When a Ga atom (bonded to 4 O; 2.91 Å from the defect) at an O vacancy (charge 0; the missing O was bonded to 2 In and 1 Ga; nearest metals In at 1.7 Å, In at 1.8 Å, Ga at 2.2 Å, Ga at 2.9 Å and In at 3.4 Å) in low-density a-InGaZnO4 model with ρ = 5.24 g·cm⁻³ is calculated with r2SCAN (remark: such values missed their lab check; a learned potential made the glass; the sign means little, as η is near 1), the quadrupole interaction constant C_Q of the ⁷¹Ga nucleus is 10.9 MHz and the EFG tensor asymmetry is 0.95.